According to DFT-HSE06, SSe₂Sn₄Te (P4/mmm) (remark: doubtful: it includes the strain energy of another functional's geometry) has a formation energy of -0.32 eV/atom.
At the DFT-PBEsol level, Ni₅PdTi₂ (C222) (remark: doubtful: it relaxed to a cell whose proportions differ from the given one's by over 8%) shows a formation energy of -0.45 eV/atom.
At the DFT-HSE06 level, CuLaS₂ (P4̄2₁m) shows a computed band gap of 2.15 eV.
According to vdW-DF-cx, PdSe₈SrV₂ (P3̄) has a formation energy of -0.62 eV/atom.
According to DFT-PBEsol, As₃CaPPd₂ (Imm2) has a density of states within about 0.4 eV of the Fermi level of 0.305 states/eV per atom and a highest zone-centre vibration of the computed cell of 409.5 cm⁻¹.
At the DFT-r2SCAN level, GaLaMgPd₂ (I4̄m2) shows a density of states within about 0.2 eV of the Fermi level of 0.536 states/eV per atom, a Drude plasma energy (mean over directions) of 4.782 eV, a Drude plasma energy (in the basal plane) of 5.124 eV, a Drude plasma energy (along c) of 4.011 eV, a resistivity times mean free path, ρλ (mean over directions) of 13.01 10⁻¹⁶ Ω m² and a resistivity times mean free path, ρλ (in the basal plane) of 11.20 10⁻¹⁶ Ω m².
According to PBEsol+DMFT, Mg2Sc2Pd (I4/mmm) has a largest lasting moment of a d shell in the paramagnet of 0.021 μB, a largest instantaneous moment of a d shell of 0.749 μB and a mass enhancement of the quasiparticles of 1.003.
According to DFT-HSE06, Ag₃Al (I4/mmm) has a density of states within about 0.2 eV of the Fermi level of 0.262 states/eV per atom and a mean Fermi velocity of 13.29 10⁵ m/s.
At the DFT-r2SCAN level, Cs2CuPbF6 (Fm-3m) shows a density of 6.021 g/cm³, a mean distance to the nearest neighbour of 2.310 Å, a lattice constant a of 8.953 Å and a mean distance from the Cu site to its 6 nearest neighbours of 2.046 Å.
At the DFT-r2SCAN level, Ge₃Si (P3m1) shows a computed smallest direct gap of 0.321 eV.
At the DFT-PBEsol level, AsCaNa₃Sb₂Sr₂ (Amm2) shows a mean electron effective mass of 0.13 m_e.
According to DFT-PBEsol, CoNiZn₂ (P4/mmm) (remark: without LO-TO splitting) has a highest zone-center phonon frequency of 274 cm-1.
At the DFT-HSE06 level, Ag₆AsPS₈ (Pm) (uniaxial [100] strain of -0.8%) shows a lowest optical phonon at the zone centre (negative if imaginary) of 28.97 cm⁻¹.
According to DFT-PBEsol, CGe₂Pb₂Sn₃ (R3m) has a density of states within about 0.4 eV of the Fermi level of 0.261 states/eV per atom, a shear modulus (Hill average) of 19.45 GPa, a Young's modulus (Hill average) of 50.94 GPa, an elastic constant C11 of 71.40 GPa, an elastic constant C12 of 32.66 GPa and an elastic constant C13 of 26.70 GPa.
At the r2SCAN-L level, F₄O₂OsRb₂ (C2/m) shows a volume of 16.2 Å³/atom.
At the DFT (LDA) level, beta-MoNi₄ (+3% biaxial strain in (001), no Poisson relaxation) shows a density of states within about 0.2 eV of the Fermi level of 1.034 states/eV per atom, an energy relative to the unstrained cell of 34.61 meV/atom and a mean in-plane stress, positive in tension of 15.47 GPa.